DFT results

r²SCAN predicts that CoAl₇ in P2/m has a mean bond length between the Co site and its 12 nearest neighbours of 2.686 Å.